Simulation summary

Formula & Symmetry & Case & Method & Result \\
\hline
B2 CoAl & Pm-3m & (110) surface & r2SCAN & surface energy per unit area 2.4 J m-2 \\
Mn$_{5}$Al & Cmmm, no. 65 & - & r2SCAN, for the best-conducting or the mean polarisation & energy of the lowest-lying plasmon mode for the most conducting or the mean polarization 16.38 eV \\